Within DFT (PBEsol), GaBAsSb in Pmm2 is found to have a bulk elastic modulus of 81 GPa.
Within HSE06 hybrid DFT, Li₂ClI in I4̄2d (-1.5% biaxial strain parallel to (001)) is found to have a calculated VBM–CBM gap of 5.6 eV.
Be5SSe4 in R3m was studied in HSE06 hybrid DFT, where its calculated minimum vertical band gap equals 4.776 eV and its harmonic average of the effective mass of holes over crystal directions equals 0.395 m₀.
Within PET-MAD-S 1.6 (machine-learned potential), Ga3AlNAs3 in Pmm2 (on the lattice of Ga3AlNP3) is found to have a lowest ω_opt(Γ) (< 0 if imaginary) of 67.60 cm^-1.
Within PBEsol+D3, Sr₄Zn₂SbAsBi₂ in Cm (remark: doubtful: it includes the strain energy of another functional's geometry) is found to have a mixing energy relative to Sr₂ZnAsBi and Sr₂ZnSbBi in the Cmc21 structure of 12.83 meV/atom.
Within r2SCAN meta-GGA, MgZn₂SbS₄ in I4̄2m is found to have a volume per atom of 23 Å³ per atom.
InAl3Ga3P4Sb3 in Cm was studied in PET-OMat-S+D3(BJ) (machine-learned potential), where its longitudinal wave velocity of the polycrystalline aggregate equals 4.971 km/s, its S-wave velocity of the polycrystalline material equals 2.778 km/s and its Debye temperature from elastic constants equals 318.2 K.
Na₂YScS₄ in P3̄m1 was studied in DFT (PBEsol), where its bulk elastic modulus equals 52 GPa.